OH-terminated amorphous HfO2 (6.7 OH nm⁻²), GeH4 adsorbed, surface cell area 1.19 nm², p = 10 Pa | transition-state theory on ωB97M-V//r2SCAN+rVV10 (remark: not checked against measurements; one patch of a glass that a learned potential made) | log10 of the equilibrium site occupancy (fraction of sites) by the intact molecule at 250 °C, neglecting reactions -6.2
OH-terminated amorphous Ta2O5 (4.7 OH nm⁻²), tricarbonyl(trimethylenemethane)ruthenium adsorbed on a full inhibitor layer of acetic acid (bound by AcOH + OH* → C2H3O2* + H2O; 3.9 per nm²), less one molecule per cell,, surface cell area 1.27 nm², p = 10 Pa | transition-state theory on ωB97M-V//r2SCAN+rVV10 (remark: not checked against measurements; one patch of a glass that a learned potential made; the slab has a lower form; with estimated vibrations) | log10 of the equilibrium site occupancy (fraction of sites) by the intact molecule at 250 °C, neglecting reactions -2.8
a-Si3N4 with 4.3 NH2/nm² and 4.3 NH/nm², (1,3-cyclohexadiene)(p-cymene)ruthenium adsorbed on a full inhibitor layer of acetylacetone (enol) (bound by Hacac + NH2* → C5H7O2* + NH3; 3.4 per nm²), surface cell area 1.16 nm², p = 10 Pa | transition-state theory on r2SCAN+rVV10 (remark: not checked against measurements; one patch of a glass that a learned potential made; the slab has a lower form; with estimated vibrations) | log10 of the equilibrium site occupancy (fraction of sites) by the intact molecule at 250 °C, neglecting reactions -8.0
bare (110) face of tungsten, HfI4 adsorbed on a full inhibitor layer of acetic acid (bound by AcOH → C2H3O2* + ½ H2; 7.4 per nm²), surface cell area 1.48 nm², p = 10 Pa | transition-state theory on r2SCAN+rVV10 (remark: not checked against measurements; with estimated vibrations) | log10 of the equilibrium site occupancy (fraction of sites) by the intact molecule at 250 °C, neglecting reactions -10.0
hydroxylated monoclinic ZrO2(-111), with 4.5 bridging OH per nm², carrying the product of O-H* + Ru(tmm)(CO)3 → O-Ru(CO)3(tmm·H)*, H2 adsorbed, surface cell area 1.33 nm², p = 10 Pa | transition-state theory on r2SCAN+rVV10 (remark: not checked against measurements) | log10 of the equilibrium site occupancy (fraction of sites) by the intact molecule at 250 °C, neglecting reactions -8.1
amorphous SiO2 with a methylated surface, used as a model of SiOCH, having 2.8 Si-CH3 and 1.4 OH per square nanometer, bis(ethylcyclopentadienyl)ruthenium adsorbed on a full inhibitor layer of (dimethylamino)dimethyl(3,3,3-trifluoropropyl)silane (bound by SiMe2(C2H4CF3)(NMe2) + H* → SiC5H10F3* + C2H7N; 0.7 per nm²), surface cell area 1.45 nm², p = 10 Pa | transition-state theory on r2SCAN+rVV10 (remark: not checked against measurements; one patch of a glass that a learned potential made; the slab may have a lower form; with estimated vibrations) | log10 of the equilibrium site occupancy (fraction of sites) by the intact molecule at 250 °C, neglecting reactions -8.3
bare TiN(100) surface, CF3COOH adsorbed, surface cell area 1.16 nm², p = 10 Pa | transition-state theory on rev-vdW-DF2//r2SCAN+rVV10 (remark: not checked against measurements) | log10 of the equilibrium site occupancy (fraction of sites) by the intact molecule at 250 °C, neglecting reactions -2.3
bare (0001) face of ruthenium, dichlorobis(cyclopentadienyl)hafnium adsorbed on a full inhibitor layer of acetic acid (bound by AcOH → C2H3O2* + ½ H2; 7.6 per nm²), surface cell area 1.57 nm², p = 10 Pa | transition-state theory on optB88-vdW//r2SCAN+rVV10 (remark: not checked against measurements; with estimated vibrations) | log10 of the equilibrium site occupancy (fraction of sites) by the intact molecule at 250 °C, neglecting reactions -8.9